Calculated properties

formula & space group & functional & Drude plasma frequency [eV] & root mean square (RMS) electron velocity on the Fermi surface [×10⁵ m/s] & ρ_0 × λ [×10⁻¹⁶ Ω m²] & lowest Drude plasma frequency [eV] & plasma frequency along the direction where it is highest [eV] & resistivity–mean free path product along the best axis [×10⁻¹⁶ Ω m²] \\
\hline
Ag4ZnGa2 & Immm & r²SCAN & 6.93 & 10.9 & 11.8 & 6.62 & 7.31 & 11.0 \\
CaLaMg2Au4 & P4/mmm & r²SCAN & 5.49 & 6.63 & 11.9 & 5.43 & 5.61 & 11.1 \\